Calculated properties

ZnTe (F-43m) with Cu on 6.25% of the Zn sites (1.1×10²¹ cm⁻³), periodic array of neutral dopants, at the undoped r2SCAN+rVV10 lattice, no spin-orbit coupling by r²SCAN (remark: not checked against measurements) => energy of the conduction valley at L relative to the band edge (undoped host) 0.355 eV, change on doping in the energy of the conduction valley at L relative to the band edge -0.002 eV
ordered Hf0.5Zr0.5O2 (space group Pc, no. 7), V_O-La_Zr, -3 charge state, polar o-phase, Hf and Zr ordered on alternate (001) planes, O site with O–Zr = 2.04–2.16 Å (×2) and O–Hf = 2.13 Å (×1) by r²SCAN (remark: the vacancy's electrons may be shared out unevenly) => Bader charge of O (mean over 2 atoms 3.0 Å from the defect's centre) -1.35 e, Bader charge of O (one atom 3.1 Å from the defect's centre) -1.35 e, Bader charge of O (one atom 3.3 Å from the defect's centre) -1.37 e, Bader charge of Hf (one atom 3.3 Å from the defect's centre) 2.53 e, Bader charge of Hf (one atom 3.4 Å from the defect's centre) 2.50 e, Bader charge of O (one atom 3.4 Å from the defect's centre) -1.33 e
wurtzite AlN (space group P63mc), B on Al's site next to Mg on Al's site, charge +1, spin 1, about Cs symmetry, nucleus: Mg with 4 N at 1.99 to 2.35 Å, part of the defect, 2.88 Å from the atom with the most spin by DD-PBE0 on HSE06 geometries => quadrupole coupling eQVzz/h of ²⁵Mg 23.2 MHz, net spin on the atom (in its Voronoi cell) 0.021 electrons
hydroxylated (001) face of monoclinic-phase HfO2 bearing 7.6 bridging OH groups per square nanometer, N atom (bonded to 2 C, and to Hf of the surface) of intact adsorbed pyridine, at a coverage of 0.95/nm² by r2SCAN ΔSCF on r2SCAN+rVV10 geometries (remark: not checked against measurements) => core-level N 1s binding-energy shift (relative to N bonded to 2 C in gaseous pyridine) 0.34 eV, initial-state part of the N 1s shift (relative to N bonded to 2 C in gaseous pyridine) 1.76 eV, final-state (screening) part of the N 1s shift (relative to N bonded to 2 C in gaseous pyridine) -1.42 eV
hydroxylated α-Al2O3(0001), with 5.1 terminal OH and 5.1 bridging OH per nm², surface Al atom (bonded to 4 O, and to O of the adsorbate; 1.5 Å below the adsorbate-free surface's top heavy atom) beside intact adsorbed acetylacetone (enol), coverage 0.73 per nm² by HSE06 ΔSCF on r2SCAN+rVV10 geometries (remark: a bond of the surface opens) => core-level Al 2p3/2 binding-energy shift (relative to the substrate's own line) 0.51 eV
surface step CH2CHCC* + O* → CHCHCC* + OH* on the (100) face of rhodium by r2SCAN+rVV10//rev-vdW-DF2 (remark: not checked against measurements) => reaction energy (each species adsorbed separately) -0.11 eV
gaseous AlH3(NH3), name: amminetrihydridoaluminium by binary-encounter-Bethe (BEB) theory on G0W0 levels//ωB97X-D3(BJ) (remark: not checked against measurements) => electron energy at the peak of the ionization cross section 60 eV
gaseous La(allyl)3, name: tris(allyl)lanthanum by ωB97M-V//ωB97X-D3(BJ) => La 5d share of the extra electron's orbital in the relaxed anion 57 %, C 2p share of the extra electron's orbital in the relaxed anion 22 %, La 6s share of the extra electron's orbital in the relaxed anion 14 %, share of the extra electron's orbital in the relaxed anion that lies outside the free atoms' occupied shells 4 %, root-mean-square radius of the extra electron's orbital in the relaxed anion 2.6 Å
Mo((CH3)3CN)2(N(CH3)2)2* dissociating to Mo((CH3)3CN)2(N(CH3)2)* + N(CH3)2* on Mo(110) with θ(Si) = 11.4 nm⁻², slab cell with a surface area of 1.75 nm² by harmonic transition-state theory on RPBE//rev-vdW-DF2 (remark: the surface itself rearranges; may be too fast, as any rise to the separated fragments isn't counted; the reactant is unbound in this method, so this means little) => log10 of the forward rate constant in s⁻¹ (200 °C) 7.7, log10 of the forward rate constant in s⁻¹ (300 °C) 8.7, log10 of the forward rate constant in s⁻¹ (400 °C) 9.5
single Cs adatom on a free-standing pristine InSe monolayer, at the relaxed adatom position by r2SCAN+rVV10 => Bader charge of Cs 0.89 e, shortest Cs-Se distance 3.55 Å
reaction Al(CH3CH(CH2)CH3)3* → Al(CH3CH(CH2)CH3)2* + CH3CH(CH2)CH3* on Al/Sc-terminated Al3Sc(111) precovered with 2.5 (Cp) per nm², slab cell with a surface area of 2.03 nm² by RPBE//rev-vdW-DF2 (remark: the surface itself rearranges; any barrier to entering the layer is left out) => energy of the transition state relative to the gas-phase reactant 2.33 eV
bare Ru(0001) surface, band of the umbrella of CH3 bonded to Al (one mode per cell) at the reacting site after the step AlMe3 → AlMe2* + Me*, 1.0 nm² per periodic cell by r2SCAN+rVV10 (remark: such values missed their lab check in r2SCAN+rVV10; the product may have lower forms) => harmonic wavenumber 1194 cm-1, harmonic wavenumber with D in place of H 936 cm-1
two MoSSe layers sliding from AbA BcB to AbA CaC stacking, the top one Se-Mo-S and the bottom one S-Mo-Se from below, under a normal load of 1 GPa, stacking sequence read from the bottom, uppercase = anion by r2SCAN+rVV10 (remark: not checked against measurements) => peak interlayer shear stress 560 MPa, 2D elastic constant C11 of one layer 132.2 N/m, 2D elastic constant C12 of one layer 31.5 N/m
reaction Ir(MeCp)(chd)* → Ir(cyclo[CH2CHCHCHCHCH])(MeCp)* + H* on Ir(111) precovered with 5.6 CO per nm², 1.61 nm² cell, chd: 1,3-cyclohexadiene by RPBE//rev-vdW-DF2 (remark: any barrier to entering the layer is left out) => energy of the transition state relative to the gas-phase reactant 0.76 eV
cubic InP (space group F-43m, no. 216), V_P-Si_In, charge +1, spin 1/2, about Cs symmetry, nucleus: In with 4 P at 2.54 to 2.60 Å, 4.02 Å from the atom with the most spin by HSE => net spin on the atom (in its Voronoi cell) 0.027 electrons, net s spin on the atom (in its PAW sphere) 0.007 electrons, net p spin on the atom (in its PAW sphere) 0.021 electrons, net d spin on the atom (in its PAW sphere) 0.004 electrons
Ca-doped polar orthorhombic HfO2 (Pca2₁) with Ca on 6.25% of cation sites and charge-compensating vacancies on 3.12% of O sites, biaxially strained (+2%) (001) film, single Hf30Ca2O62 SQS, coherent polarization reversal by exchange of the polar and nonpolar spacer layers by HSE06 on r2SCAN+rVV10 geometries => theoretical band gap (at the transition state) 5.14 eV
Ge-H bond cleavage of cluster GeH2(SiH3)-H (SiGe model) by OH⁻(aq) with N(CH3)4⁺(aq), 3 more waters included explicitly, 1 mol dm⁻³ etchant with its components already associated, proceeds associatively, not by the lowest path found by PBE0-D3(BJ)/SMD//B3LYP-D4 (remark: this method missed its lab check; ωB97M-V's barriers for Ge and SiGe are far above those from measured etch rates) => Gibbs energy barrier at 25 °C (largest rise from the reactants or any minimum reached first) 113.9 kJ/mol
amorphous indium gallium oxide with an atomic In:Ga ratio of 3:1, O atom (bonded to 2 In and 1 Ga at 1.82 to 2.15 Å), pristine structure from quench run 7 by LAK on r2SCAN geometries (remark: such values missed their lab check; a learned potential made the glass; the sign means little, as η is near 1) => quadrupole coupling C_Q of ¹⁷O -3.20 MHz
Si_Ir at the IrAl(110)/α-quartz SiO2(0001) coincidence interface with O-terminated SiO2, solute coverage 1 atom per 1.27 nm², 10:6 coincidence cell, 0° rotation, SiO2 strained 1.4% and -0.6% by GGA-PBEsol (remark: not checked against measurements; an idealized interface, with no sites tried inside the SiO2; the partner has distorted) => segregation energy from a substitutional site in bulk IrAl (negative if bound) (most stable site) -5.60 eV
the gas-phase dissociative ionization e⁻ + MnCp(C2Me2)(CO) → Mn(C2Me2)(CO) + Cp⁺ + 2 e⁻, C2Me2: 2-butyne by PBE0-D3(BJ)//ωB97X-D3(BJ) (remark: not checked against measurements; a ground state's spin is unsure) => thermochemical threshold energy at 0 K 11.40 eV
amorphous GeO2, reaction Ge-O + CH3OH → Ge-OCH3 + H-O of one molecule with one Ge-O bond, mean over 3 typical bonds by PBE0-D3(BJ) on r2SCAN+rVV10 geometries (remark: barely checked against measurements; a learned potential made the glass; probably about 0.2 eV too low, to judge by coupled cluster on molecules; at some sites the attacked bond doesn't fully break; at some sites a higher saddle may lie on the way) => transition-state energy (relative to the free gas and the empty glass) 1.08 eV
gas-phase reaction Ru(cymene) + Si(OH)3(Si(OH)3) → Ru(Si(OH)3)2(cymene), second reactant: a molecular model of an oxygen vacancy, which is an Si-Si bond; surface modeled: silica; cymene: p-cymene by ωB97M-V//ωB97X-D3(BJ) (ωB97X-V for some structures) (remark: not checked against measurements; the new group bends back onto the metal, which a surface may not allow) => reaction enthalpy at 298 K -301.1 kJ/mol, Gibbs energy of reaction at 100 °C and 1 bar -209.5 kJ/mol, Gibbs energy of reaction at 200 °C and 1 bar -184.4 kJ/mol, Gibbs energy of reaction at 300 °C and 1 bar -159.4 kJ/mol, Gibbs energy of reaction at 400 °C and 1 bar -134.4 kJ/mol
ionization equilibrium [Te(C4H3O6)(OH)4]⁻ ⇌ H⁺ + [Te(C4H2O6)(OH)4]²⁻ in water, ligand, in any protonation state: L-tartrate by r2SCAN-D4/SMD//B3LYP-D4 with 12 explicit outer waters (remark: the same calculation in ωB97M-V/SMD missed its lab check; the method's mean absolute error on like measurements is 2.6 log units) => pKa at 25 °C 0.0
amorphous oxide with a metal composition of In:Ga:Zn = 2:1:3, O atom (neighbours In at 2.08 Å (which has 5 O), In at 2.09 Å (4 O), In at 2.18 Å (6 O); 2.61 Å from the defect) at an O vacancy (charge 0; the missing O was bonded to 3 In and 1 Zn; nearest metals In at 1.7 Å, Zn at 1.9 Å, In at 2.5 Å, In at 2.6 Å and In at 3.2 Å), 1 eV smearing, energy calibration from the experimental ZnO peak position by LAK with a full core hole on r2SCAN geometries (remark: such values missed their lab check; a learned potential made the glass; includes a lasting rearrangement of the glass) => onset of the O K-edge absorption (where the cross-section reaches 0.25 Mb) 530.67 eV, centroid of the O K-edge absorption (over 528 to 548 eV) 538.54 eV, peak energy of the O K-edge absorption (1st of 3 peaks) 533.0 eV, peak energy of the O K-edge absorption (2nd of 3 peaks) 537.7 eV, peak energy of the O K-edge absorption (3rd of 3 peaks) 539.4 eV